| Crystal | Space group | Case | Theory | Result |
|---|---|---|---|---|
| monoclinic KPO3 | P21/c | gap: HSE06, wavelength: 589, thickness: 500 | r2SCAN with independent particles and HSE06's gap | spread of the onset of absorption between polarisations 0.53 eV; absorption coefficient at 589 nm 0.00 per μm; electronic permittivity by independent particles 2.35; Abbe number 82.7 |
| monoclinic TiS3 | P21/m | - | r2SCAN+D4 with independent particles and HSE06's gap | spread of the onset of absorption between polarisations 0.34 eV |